Calculated properties

rhombohedral ordered CGe<sub>0.6</sub>Si<sub>0.4</sub> (#160) by r2SCAN meta-GGA -> density 4.816 g/cm³, average nearest-neighbor distance 1.918 angstrom, lattice parameter a 2.749 angstrom, c-axis lattice parameter 52.83 angstrom, mean distance d<sub>avg</sub> of the 4 nearest atoms from the C site 1.711 angstrom
monoclinic NaLiZnPbSe<sub>4</sub> (#7) by HSE06 hybrid DFT -> mean atomic volume 28.0 Å^3/atom